First-principles data

alpha-Al2O3 [R-3c], interstitial vanadium (V, which isn't a vacancy), in the lowest form on its migration path
functional: r²SCAN
remark: not checked against measurements
relaxation volume (charge +2, Fermi level at the valence band top): 14.3 Å³
relaxation volume (charge +2, Fermi level at the conduction band bottom): 30.2 Å³

bixbyite scandium sesquioxide, substitutional Al impurity at the Sc site next to a substitutional F impurity at the O site, lowest-energy structure taken separately for each charge
functional: r²SCAN
remark: not checked against measurements
relaxation volume (charge 0): -5.5 Å³

c-elemental silicon, substitutional Bi next to substitutional In, lowest-energy structure taken separately for each charge
functional: DD-r2SCAN
relaxation volume (charge 0): 25.9 Å³
slope of the formation energy with tensile biaxial strain in the (001) plane (charge 0): -203 meV/%
slope of the formation energy with tensile strain under uniaxial stress along [110] (charge 0, minimum over orientations): -100 meV/%
slope of the formation energy with tensile strain under uniaxial stress along [110] (charge 0, maximum over orientations): -89 meV/%

monoclinic ZrO2 [P21/c], La on Zr's site next to Nb on Zr's site, in its lowest form at each charge
functional: r²SCAN
remark: the pair may not be bound; not checked against measurements
relaxation volume (charge -2, Fermi level at the valence band top): 16.0 Å³
relaxation volume (charge -2, Fermi level at the conduction band bottom): 15.8 Å³

monoclinic hafnium(IV) oxide [P21/c], substitutional F impurity at the O site next to a substitutional Nb impurity at the Hf site, lowest-energy structure taken separately for each charge
functional: DD-r2SCAN
remark: not checked against measurements
relaxation volume (charge 0): 2.8 Å³

HfZrO4 (hafnium zirconate) [Pc], substitutional C impurity at the O site next to a substitutional La impurity at the Hf site, ordered alloy, ground-state structure in each charge state
functional: HSE
remark: the pair may not be bound; not checked against measurements
relaxation volume (charge -3, Fermi level at the valence band top): 24.6 Å³
relaxation volume (charge -3, Fermi level at the conduction band bottom): 19.4 Å³
slope of the formation energy with tensile biaxial strain in the (001) plane (charge -3, Fermi level at the valence band top): -416 meV/%
slope of the formation energy with tensile strain under uniaxial stress along [100] (charge -3, Fermi level at the valence band top): -50 meV/%

low quartz (silicon(IV) oxide), substitutional Mg impurity at the Si site next to a substitutional Mg impurity at the Si site, lowest-energy structure taken separately for each charge
functional: HSE
remark: not checked against measurements
relaxation volume (charge -2, Fermi level at the valence band top): 27.8 Å³
relaxation volume (charge -2, Fermi level at the conduction band bottom): -5.9 Å³
slope of the formation energy with tensile biaxial strain in the (001) plane (charge -2, Fermi level at the valence band top): -58 meV/%
slope of the formation energy with tensile strain under uniaxial stress along [100] (charge -2, Fermi level at the valence band top, minimum over orientations): -67 meV/%
slope of the formation energy with tensile strain under uniaxial stress along [100] (charge -2, Fermi level at the valence band top, maximum over orientations): 35 meV/%